First-principles data

compound; case; method; remark; increase in infrared intensity per cell (equivalent single line of the same height) [km/mol]
a-InGaZnO4 (6.9 OH/nm²); gain peak (mostly the umbrella of CH3 bonded to Si) in the infrared difference spectrum (after less before, reacting groups only, field normal to the surface, 20 cm-1 line width) of the step O-H* + O-SiMe2(NMe2)* → (O)2SiMe2* + HNMe2 (earlier: SiMe2(NMe2)2 binds at O-H and loses NMe2 as HNMe2), 1.2 nm² cell; r2SCAN+rVV10; "not checked against measurements; one small patch, and a learned potential made the glass; the product may have lower forms"; 5.4
otherwise H-covered Ge(001)-2×1, with its top layer of Si; "gain peak (mostly the Si-H stretch of SiH bonded to two Ge) in the infrared difference spectrum (after less before, reacting groups only, field normal to the surface, 20 cm-1 line width) of the step Cl* + H* → HCl(g) (with both atoms from the first of two neighbouring top atoms that aren't dimerised (SiH-Cl and SiH-H); each site atom also has an outer H), 2.6 nm² cell"; r2SCAN+rVV10; "not checked against measurements; the product may have lower forms"; 15
hexagonal La2O3(0001) hydroxylated to 10.0 OH groups per nm²; gain peak (mostly the O-H stretch of OH bonded to Hf and La) in the infrared difference spectrum (after less before, reacting groups only, field normal to the surface, 20 cm-1 line width) of the step O-HfCl3* + H2O → O-HfCl2(OH)* + HCl (earlier: HfCl4 binds at O-H and loses Cl as HCl), 1.2 nm² cell; r2SCAN+rVV10; "not checked against measurements; one of several forms of this termination; the product may have lower forms"; 8.0
bare Ru(0001) surface; gain peak (mostly the symmetric C-H stretch of CH2 bonded to C and three Ru) in the infrared difference spectrum (after less before, reacting groups only, field normal to the surface, 20 cm-1 line width) of the step ZnEt2 → ZnEt* + Et*, 1.0 nm² cell; r2SCAN+rVV10; "not checked against measurements; the product may have lower forms"; 2.1
SiO2(101) (α-cristobalite, 4.9 single silanols/nm²); gain peak (mostly the C-H stretch of CH bonded to two C and O) in the infrared difference spectrum (after less before, reacting groups only, field normal to the surface, 20 cm-1 line width) of the step O-HfCl3* + iPrOH → O-HfCl2(OiPr)* + HCl (earlier: HfCl4 binds at O-H and loses Cl as HCl), 1.6 nm² cell; r2SCAN+rVV10; "not checked against measurements; the product may have lower forms"; 15
bare Mo(110) surface; gain peak (mostly the umbrella of CH3 bonded to Si) in the infrared difference spectrum (after less before, reacting groups only, field normal to the surface, 20 cm-1 line width) of the step SiHMe3 → SiMe3* + H*, 1.1 nm² cell; r2SCAN+rVV10; "not checked against measurements; the product may have lower forms"; 1.9
hydroxylated α-Al2O3(0001), with 15.3 bridging OH per nm²; gain peak (mostly the C-O stretch of CO bonded to Ru) in the infrared difference spectrum (after less before, reacting groups only, field normal to the surface, 20 cm-1 line width) of the step Ru(chd)(CO)3 → Ru(chd)(CO)2* + CO (chd = 1,3-cyclohexadiene), 1.4 nm² cell; r2SCAN+rVV10; "not checked against measurements; the product may have lower forms"; 9.7